First-principles data

## titanium aluminide (TiAl) (P4/mmm), free-standing 0.46 nm thick (111) film, 2 atomic layers thick, transport along [1-10] at 300 K, indices refer to the four-atom unit cell
RPBE on rescaled r²SCAN geometries results
remark: not checked against measurements; a lower magnetic state may have been missed
ballistic Landauer conductance per unit width at μ − EF = -0.2 eV: 3.60 G₀/nm
ballistic Landauer conductance per unit width at μ − EF = -0.1 eV: 4.18 G₀/nm
ballistic Landauer conductance per unit width at μ − EF = +0.1 eV: 4.33 G₀/nm
ballistic Landauer conductance per unit width at μ − EF = +0.2 eV: 4.39 G₀/nm

## Cu(hfac)2 adsorbed on Al-terminated θ-CuAl2(001) precovered with 2.7 CH3 per nm², 1.83 nm² cell, hfac: hexafluoroacetylacetonate
rev-vdW-DF2 results
remark: the surface itself rearranges; it may split as it lands
r_max(C–C), adsorbate-internal bonds: 1.53 Å
longest C–F bond in the adsorbed species: 1.38 Å

## monoclinic gallium(III) oxide, C_{i} center, charge +3, spin 1/2, about Cs symmetry, nucleus: O with 1 C at 1.37 Å and 2 Ga at 1.97 to 2.15 Å, 1.37 Å from the atom with the most spin, mean of 2 alike
r²SCAN on HSE06 geometries results
remark: this charge is never the stable one; the sign means little, as η is near 1
¹⁷O quadrupolar coupling constant CQ: 7.80 MHz

## Σ13 (510)[001] symmetric tilt grain boundary in fluorite NiSi2
DFT-PBEsol results
remark: not checked against measurements; a lower structure may exist
specific grain boundary energy: 0.979 J/m^2

## amorphous InGaZnO4 with 6.9 OH per nm², reaction O-H* + BCl3 → O-BCl2* + HCl (first ligand exchange), 1.16 nm² cell
RPBE//r²SCAN+rVV10 results
remark: not checked against measurements; includes a rearrangement of the surface; one patch of a glass that a learned potential made; other bonds change too
pre-reaction adsorption energy (negative = energetically favorable): -0.56 eV

## O vacancy in the vicinity of the a-InGa3Zn2O8/a-HfO2 interface, mixed Hf/In coordination (2 Hf, 1 In), 0.2 Å inside a-HfO2 from interface 1
DFT-HSE06 results
remark: one site in one model; one charge is only metastable; includes a wider rearrangement of the stack; a lower structure may be missing; this method missed its lab check; includes rebonding
1D configuration coordinate offset ΔQ, charge states +2/0: 26.8 amu^½ Å

## the reaction SiF3N(CH3)2* → SiF2N(CH3)2* + F* on Si-terminated tetragonal MoSi2(112)
optB88-vdW//rev-vdW-DF2 results
remark: not checked against measurements
reaction energy at infinite separation of the adsorbed species: -1.00 eV

## H_i near the interface of nitrided SiO2 with polar-face 4H-SiC, in amorphous SiO2, 1.2 Å from interface 2 (nitrided SiO2 on C-face 4H-SiC(000-1)), bonded to 1 N for q = +1 and 1 C for q = -1
TASK results
remark: one site in one model; shallow levels aren't counted; probably a metastable form
favored charge state with the Fermi energy at the 4H-SiC VBM: 1 e
stable charge state for EF at the 4H-SiC conduction band minimum: -1 e

## atomic H adsorbed on Ir(111) precovered with 3.1 acac per nm², 1.61 nm² cell, acac: acetylacetonate
rev-vdW-DF2 results
remark: the layer rearranges into a lower form than its reference; the search may have missed a lower arrangement of the layer
net Bader charge of the adsorbate: -0.08 e
Δφ on adsorption: 0.01 eV
ω_max of the adsorbate (harmonic): 2144 1/cm

## (111)-oriented polar orthorhombic Hf0.5Zr0.5O2 (space group Pca2_1) between short-circuited tungsten-terminated WN(0001) electrodes, 6 cation planes thick, ordered alloy, NiAs-type WN strained to fit the film, abrupt single-domain model, polarization counted from cubic fluorite, at the interface that the polarization points away from
r²SCAN+rVV10 results
remark: not checked against measurements
number of contacts from film Zr to electrode W, normalized by interface area: 17.7 per nm²
minimum distance between Zr in the film and W in the electrode: 3.00 Å
avg. contact length, film Zr to electrode W: 3.43 Å

## LaCl + O⁺ + 2e⁻ channel in the electron ionization of gas-phase LaOCl
ωB97M-V//ωB97X-D3(BJ) results
remark: not checked against measurements; a ground state's spin is unsure; spin-contaminated
thermochemical onset at 0 K: 21.40 eV

## gas-phase dissociation AlMe(nBu) → AlMe + nBu
PBE0-D3(BJ)//ωB97X-D3(BJ) results
remark: not checked against measurements
bond dissociation energy D_0: 1.77 eV